First-principles data

| formula | space group | method | result |
|---|---|---|---|
| Ti6NbIr5 | Immm | r2SCAN | mean Ti Bader volume 9.2 Å³; mean Nb Bader volume 17.1 Å³; mean Ir Bader volume 21.7 Å³ |
| intermetallic Ba2AuSn2 | No. 12 | r2SCAN | mean Ba Bader volume 30.5 Å³; mean Au Bader volume 33.8 Å³; mean Sn Bader volume 39.7 Å³ |
| RbAlTi2O6 (rubidium aluminum titanium oxide) | No. 15 | r2SCAN | mean Rb Bader volume 25.2 Å³; mean Al Bader volume 3.6 Å³; mean Ti Bader volume 7.9 Å³; mean O Bader volume 17.6 Å³ |
| BaRh2P2 (barium rhodium phosphide) | No. 15 | r2SCAN | mean Ba Bader volume 25.5 Å³; mean Rh Bader volume 19.0 Å³; mean P Bader volume 18.0 Å³ |
| C32H16Cl2GeN8 | No. 2 | r2SCAN+rVV10 | mean Ge Bader volume 7.2 Å³; mean C Bader volume 9.6 Å³; mean N Bader volume 14.7 Å³; mean H Bader volume 6.7 Å³; mean Cl Bader volume 34.1 Å³ |
| intermetallic Ca6Mg7 | No. 166 | r2SCAN | mean Ca Bader volume 22.8 Å³; mean Mg Bader volume 38.0 Å³ |
| FrAlTe2 (francium aluminum telluride) | No. 15 | r2SCAN+rVV10 | mean Fr Bader volume 46.2 Å³; mean Al Bader volume 8.0 Å³; mean Te Bader volume 55.2 Å³ |
| PuMgBe2H8 (plutonium magnesium beryllium hydride) | No. 147 | r2SCAN | mean Pu Bader volume 21.1 Å³; mean Mg Bader volume 5.8 Å³; mean Be Bader volume 2.1 Å³; mean H Bader volume 10.2 Å³ |
| Bi2NiZrO6 (bismuth nickel zirconium oxide) | No. 14 | r2SCAN+U | mean Bi Bader volume 17.0 Å³; mean Ni Bader volume 9.1 Å³; mean Zr Bader volume 9.9 Å³; mean O Bader volume 12.7 Å³ |
| intermetallic La5Ru2Ag2 | No. 64 | r2SCAN | mean La Bader volume 24.6 Å³; mean Ru Bader volume 27.4 Å³; mean Ag Bader volume 34.4 Å³ |
| Mn2Cu5Au5 | C2/m | r2SCAN | mean Mn Bader volume 10.9 Å³; mean Cu Bader volume 11.9 Å³; mean Au Bader volume 19.0 Å³ |
| C32H20Cl4F6N4NiS2 | No. 2 | r2SCAN+rVV10 | mean F Bader volume 14.6 Å³ |
| C9H7NO4 | No. 4 | r2SCAN+rVV10 | mean C Bader volume 9.6 Å³; mean H Bader volume 5.1 Å³; mean O Bader volume 16.4 Å³; mean N Bader volume 7.0 Å³ |
| Ba2P7I | No. 11 | r2SCAN+rVV10 | mean Ba Bader volume 27.4 Å³; mean P Bader volume 24.0 Å³; mean I Bader volume 42.7 Å³ |
| Y8AuIn3 | P63mc | r2SCAN | mean Y Bader volume 20.1 Å³; mean Au Bader volume 42.4 Å³; mean In Bader volume 44.7 Å³ |
| intermetallic ScMg2Pt9 | No. 123 | r2SCAN | mean Sc Bader volume 9.0 Å³; mean Mg Bader volume 4.9 Å³; mean Pt Bader volume 18.4 Å³ |
| intermetallic La6Pt4Bi | No. 63 | r2SCAN | mean La Bader volume 24.9 Å³; mean Pt Bader volume 34.0 Å³; mean Bi Bader volume 48.3 Å³ |
| intermetallic LaMg2Al | No. 63 | r2SCAN | mean La Bader volume 28.1 Å³; mean Mg Bader volume 12.2 Å³; mean Al Bader volume 45.8 Å³ |
| KCN | Cc | r2SCAN | mean K Bader volume 21.9 Å³; mean C Bader volume 19.7 Å³; mean N Bader volume 24.8 Å³ |
| CaEu2AsCl3 | P4/mmm | r2SCAN+rVV10 | mean Ca Bader volume 14.6 Å³; mean Eu Bader volume 20.5 Å³; mean As Bader volume 39.7 Å³; mean Cl Bader volume 34.3 Å³ |
| intermetallic CaLa2Ga3 | No. 123 | r2SCAN | mean Ca Bader volume 14.6 Å³; mean La Bader volume 24.9 Å³; mean Ga Bader volume 30.6 Å³ |
| CaLaSi4 (calcium lanthanum silicide) | No. 119 | r2SCAN | mean Ca Bader volume 14.2 Å³; mean La Bader volume 22.4 Å³; mean Si Bader volume 22.9 Å³ |
| intermetallic MnNi4Ir | No. 65 | r2SCAN | mean Mn Bader volume 9.4 Å³; mean Ni Bader volume 10.8 Å³; mean Ir Bader volume 17.1 Å³ |
| Mn3PdP2 (manganese palladium phosphide) | No. 26 | r2SCAN | mean Mn Bader volume 11.1 Å³; mean Pd Bader volume 16.4 Å³; mean P Bader volume 17.5 Å³ |